Simulation summary

HSE06 gives CaZn2Al2 in I4/mmm (r2SCAN structure) a mean Fermi velocity v_F of 10.8 ×10⁵ m/s.
LAK predicts that tetragonal WSi2 in I4/mmm, #139 (r2SCAN-optimized geometry) has a mean Fermi velocity v_F of 8.02 ×10⁵ m/s.
r²SCAN gives YPd2Ga in Pnma, #62 (structure relaxed with r2SCAN, axes chosen so that a > b > c) a mean Fermi velocity v_F of 4.29 ×10⁵ m/s.
PBEsol predicts that LaRuSi2 in P21/m, #11 (relaxed using the r2SCAN functional, b the shortest axis and c the longest) has a mean Fermi velocity v_F of 4.69 ×10⁵ m/s.
LAK gives Li2BaMg2Ge2 in R-3m, #166 (r2SCAN-optimized geometry) (remark: its Fermi surface is small, so slight doping could change this greatly) a mean Fermi velocity v_F of 2.49 ×10⁵ m/s.
HSE06 predicts that LiSnS2 in R-3m, #166 (r2SCAN-optimized geometry) (remark: the lattice has imaginary phonons at 295 K in one or more functionals) has a mean Fermi velocity v_F of 5.79 ×10⁵ m/s.
HSE06 gives Co4SnSb12 in Im-3 (r2SCAN structure) a mean Fermi velocity v_F of 6.04 ×10⁵ m/s.
r²SCAN gives BaSn in Cmcm, #63 (r2SCAN-relaxed structure, c < a < b) a mean Fermi velocity v_F of 4.57 ×10⁵ m/s.
HSE06 gives Zr3Cu4Ge2 in P-62m (r2SCAN structure) a mean Fermi velocity v_F of 3.49 ×10⁵ m/s.
PBEsol predicts that LaCu2Sn2 in P4/nmm, #129 (r2SCAN-optimized geometry) has a mean Fermi velocity v_F of 6.47 ×10⁵ m/s.
HSE06 predicts that LuPt2Si2 in I4/mmm, #139 (r2SCAN-optimized geometry) has a mean Fermi velocity v_F of 6.89 ×10⁵ m/s.
r²SCAN predicts that NiSb3 in Im-3, #204 (r2SCAN-optimized geometry) has a mean Fermi velocity v_F of 5.17 ×10⁵ m/s.
LAK gives SrZn5 in Pnma, #62 (r2SCAN-relaxed structure, b < c < a) a mean Fermi velocity v_F of 5.69 ×10⁵ m/s.
r²SCAN predicts that TaN in P-62m (r2SCAN structure) has a mean Fermi velocity v_F of 7.76 ×10⁵ m/s.
r²SCAN+SOC gives ScRe2 in P63/mmc, #194 (r2SCAN-optimized geometry) a mean Fermi velocity v_F of 4.15 ×10⁵ m/s.
PBEsol gives Ti3O in P-31c (r2SCAN structure) a mean Fermi velocity v_F of 1.75 ×10⁵ m/s.